## ferroelectric NaNO2, (010) surface plane, 10.8 Å thick
r²SCAN results
electron affinity: 4.27 eV

## diamond cubic Si [Fd-3m, no. 227], (111) surface plane, 6.3 Å film with H-terminated surfaces
HSE06 results
electron affinity: 3.25 eV

## ordered Cd0.5Hg0.5S [Pca21, no. 29], (100) surface plane, 10.8 Å thick
LDA results
electron affinity: 5.04 eV

## BeGeAs2 [R3m, no. 160], (11-20) surface plane, 3.8 Å thick
WC results
electron affinity: 4.36 eV

## tin platinum sulfide SnPt2S6, Br_{S} center (next to 1 Pt and 2 Sn) in a sheet, substitution level 1/18
r²SCAN results
electron affinity: 4.79 eV

## 3C-SiC, (110) surface plane, 15.4 Å film with H-terminated surfaces
optB88-vdW results
electron affinity: 3.45 eV

## sodium hydride NaH [Fm-3m, no. 225], (001) surface plane, 21.5 Å thick
PBEsol results
electron affinity: 0.89 eV

## ordered PbS0.5Se0.5 [P4/mmm, no. 123], (110) surface plane, 12.0 Å thick
WC results
electron affinity: 3.48 eV

## cadmium zinc telluride Cd2ZnTe3 [Imm2, no. 44], (010) surface plane, 6.7 Å thick
PBEsol results
electron affinity: 3.60 eV

## ordered Sb2Se1.5S1.5 [P2/m, no. 10], ultrathin sheet, N = 2 layers
PBE+D3(BJ) results
electron affinity: 5.00 eV

## anatase HfO2 [I41/amd], (001) surface, 13.1 Å film
HSE06@PBE results
electron affinity: 1.70 eV
experimental value: HfO2 (phase not stated): electron affinity 2.5 eV

## orthorhombic tridymite (SiO2) [C2221, no. 20], (110) surface plane, 13.2 Å thick
PBE results
electron affinity: 4.93 eV
experimental value: SiO2 (phase not stated): electron affinity 0.9 eV